According to HSE06 hybrid DFT, HfTaInAl in #99 has a volume of 18.9 Å³/atom.
According to HSE06 hybrid DFT, LaRhGe₃ in #107 (keeping the LaCoGe₃ lattice) has a lowest optical phonon at the zone centre (negative if imaginary) of 117.6 cm⁻¹.
According to r2SCAN meta-GGA, BeO in P42/mnm (+1.5% biaxial strain in the (110) plane) has a lowest optical phonon at the zone centre (negative if imaginary) of 193.9 cm⁻¹, a mean electronic relative permittivity of 2.885 and a long-wavelength refractive index (mean over directions) of 1.698. When unstrained BeO (P63mc) is measured, the electronic permittivity is 2.9 (square of refractive index). When unstrained BeO (hexagonal, P63mc) is measured, the refractive index is 1.719 (293 K).
According to HSE06 hybrid DFT, Nb2TiSiC4 in P3m1 (+3% shear strain between [1-100] and [0001]) has a calculated band gap of 0.00 eV.
According to HSE06 hybrid DFT, Mg₂ZrPd in #123 (remark: doubtful: it includes the strain energy of another functional's geometry) has a formation energy of -0.34 eV/atom.
According to r2SCAN meta-GGA, MoPt₄ in #87 has a density of states within about 0.4 eV of the Fermi level of 0.856 states/eV per atom and a highest zone-centre vibration of the computed cell of 202.5 cm⁻¹.
According to DFT-LDA, GeP2 in Pa-3 has a lowest optical phonon at the zone centre (negative if imaginary) of 90.84 cm⁻¹.
At the HSE06 hybrid DFT level, strontium trisulfide in #41 (keeping the BaS₃ lattice) (remark: without LO-TO splitting) shows a highest zone-center phonon frequency of 503 cm-1.